Simulation summary

| Formula | Symmetry | Method | Total magnetic moment per atom [Bohr magnetons per atom] |
|---|---|---|---|
| AgCu₃Ga₄Se₈ | No. 1 | r2SCAN+rVV10 | 0.00 |
| HfTi4Bi4 | I4/m | r²SCAN | 0.51 |
| InRu₄Zr₃ | No. 229 | r²SCAN | 0.00 |
| BiCaRh | No. 62 | GGA-PBEsol | 0.00 |
| dolomite-type SrSn(BO3)2 | R-3 | r2SCAN+rVV10 | 0.00 |
| Al₃Ga₁₂InN₁₆ | No. 217 | r²SCAN | 0.00 |
| ε-indium(II) selenide | - | r2SCAN+rVV10 | 0.00 |
| Cu₂Sn₂Sr | No. 12 | r²SCAN | 0.00 |